First-principles data

When neutral V$_{\mathrm{Pt}}$ (5-fold site) in tetragonal Sr$_{2}$RuPt$_{3}$Ge$_{4}$ (P$\bar{4}$m2, no. 115) (30-atom cell) is calculated with r²SCAN, the density of states N(E) averaged over approximately E$_{F}$ ± 0.4 eV is 0.388 states/eV per atom. When neutral Hf$_{\mathrm{Ir}}$ in cubic HfTiFeIr (F$\bar{4}$3m, no. 216) (32-atom cell) is calculated with r²SCAN (remark: doubtful), the density of states N(E) averaged over approximately E$_{F}$ ± 0.4 eV is 0.599 states/eV per atom, the degree of spin polarisation around E$_{F}$ is 27.18 % and the highest spin moment of any atom is 2.033 μ_B. We ran r²SCAN on the (11$\bar{2}$0) facet of trigonal TlCdAsBr$_{6}$ (P312, no. 149) (13.9 Å film) and found that its E$_{surf}$ is 0.1 J/m2. When monoclinic TiMoSe$_{4}$ (Cm, no. 8) is calculated with DFT-LDA, the K$_{0}$ is 55 GPa. We ran HSE12s on the (11$\bar{2}$0) facet of trigonal Co$_{2}$Ag$_{3}$Cu (P3m1, no. 156) (8.1 Å film) and found that its computed band gap E$_{g}$ is 0.0 eV. We ran GGA-PBEsol on B5N3As2 (Cm) and found that its density of states N(E) averaged over approximately E$_{F}$ ± 0.4 eV is 0.041 states/eV per atom. When the (11$\bar{2}$0) facet of rhombohedral ScZrN$_{2}$ (R$\bar{3}$m, no. 166) (4.8 Å film) is calculated with r²SCAN, the electron work function is 2.5 eV. We ran r²SCAN on As$_{\mathrm{O}}$ (next to 1 Cu) in a sheet of Sn$_{3}$CuO$_{4}$ (6.25% As) (remark: doubtful) and found that its electron work function is 4.9 eV. When monoclinic ordered ZnS$_{0.5}$Te$_{0.5}$ (Cm, no. 8) is calculated with r²SCAN, the computed widest gap in the density of states around E$_{F}$ is 0.736 eV and the computed gap between the highest occupied and lowest unoccupied levels is 0.736 eV. In the lab, ZnS0.5Te0.5 (alloy) shows a band gap of 2.36 eV. We ran WC on the (110) facet of tetragonal Pb$_{2}$CdSSe$_{2}$ (I4mm, no. 107) (11.9 Å film) and found that its electron affinity (EA) is 4.0 eV. When neutral Ti$_{\mathrm{i}}$ in rhombohedral Ti$_{3}$Ag$_{3}$S$_{8}$ (R$\bar{3}$m, no. 166) (28-atom cell) is calculated with GAM (remark: doubtful: the cells may differ in a second way, such as a distortion that only some of them made, so their differences needn't come from the stated change), the density of states N(E) averaged over approximately E$_{F}$ ± 0.4 eV is 0.497 states/eV per atom. When a (100) film of Fe5Pt5Pd2 (about 12 Å thick (on the ordered crystal's own axes), with Ni for the outermost Fe) is calculated with r²SCAN, the density of states N(E) averaged over approximately E$_{F}$ ± 0.2 eV is 0.628 states/eV per atom, the degree of spin polarisation around E$_{F}$ is -38.55 % and the highest spin moment of any atom is 3.438 μ_B. We ran HSE on the (110) facet of tetragonal Ti$_{3}$RuPd$_{4}$ (P4/mmm, no. 123) (4.5 Å film) and found that its density of states N(E) averaged over approximately E$_{F}$ ± 0.2 eV is 0.487 states/eV per atom. When the (100) facet of tetragonal LaPd$_{2}$Sb$_{2}$ (P4/nmm, no. 129) (9.3 Å film) is calculated with GGA-PBEsol, the density of states N(E) averaged over approximately E$_{F}$ ± 0.2 eV is 0.541 states/eV per atom. When tetragonal Ba$_{7}$Bi$_{3}$O$_{2}$ (I4/mmm, no. 139) is calculated with GGA-PBEsol, the density of states N(E) averaged over approximately E$_{F}$ ± 0.4 eV is 0.455 states/eV per atom. We ran HSE on tetragonal WO3 (P4/ncc) and found that its computed widest gap in the density of states around E$_{F}$ is 2.352 eV and its computed gap between the highest occupied and lowest unoccupied levels is 2.352 eV. Experiment gives WO3 (P21/c) a band gap of 2.7 eV (indirect). We ran HISS on the (10$\bar{1}$0) facet of rhombohedral BaNi$_{2}$Si (R$\bar{3}$m, no. 166) (11.6 Å film) and found that its computed band gap E$_{g}$ is 0.0 eV. When Al substituting for Ga in Rh7Ga (Fm-3m) (1 in 4) is calculated with GGA-PBEsol, the density of states N(E) averaged over approximately E$_{F}$ ± 0.4 eV is 1.023 states/eV per atom. We ran GGA-PBEsol on Rh$_{\mathrm{Co}}$ in hexagonal AuCoS$_{2}$ (P6$_{3}$/mmc, no. 194) (1 in 8) and found that its substitution energy E$_{sub}$ is 0.1 eV. We ran r²SCAN on the (10$\bar{1}$0) facet of hexagonal MoCo$_{5}$ (P$\bar{6}$2m, no. 189) (15.1 Å film) (remark: doubtful) and found that its mean NN distance is 2.451 Å, its z$_{max}$ − z$_{min}$ of the slab's atomic positions is 13.81 Å and its minimum nearest-neighbour distance is 2.354 Å. When rhombohedral Ba$_{2}$AuO$_{2}$Cl (R$\bar{3}$m, no. 166) is calculated with r²SCAN, the Voigt–Reuss–Hill shear modulus is 14.37 GPa, the Young's modulus (Voigt–Reuss–Hill average) is 39.08 GPa, the elastic tensor component C$_{11}$ is 72.95 GPa, the elastic tensor component C$_{12}$ is 41.92 GPa, the elastic tensor component C$_{13}$ is 31.68 GPa and the elastic tensor component C$_{33}$ is 64.03 GPa. We ran HSE on neutral V$_{\mathrm{In}}$ (site 1 of 2) in trigonal In$_{4}$GaAlN$_{6}$ (P3, no. 143) (36-atom cell, from the pure elements) (remark: doubtful: it includes the strain energy of another functional's geometry) and found that its energy of formation is 6.4 eV. We ran r²SCAN on a neutral Rh-on-Zn antisite in Rh2ZnB (P21/m) (32-atom cell) and found that its density of states N(E) averaged over approximately E$_{F}$ ± 0.4 eV is 0.429 states/eV per atom. We ran HSE on neutral Ge$_{\mathrm{Rh}}$ in orthorhombic YRhGe (Pnma, no. 62) (24-atom cell, from the pure elements) (remark: doubtful: it includes the strain energy of another functional's geometry) and found that its energy of formation is 1.8 eV.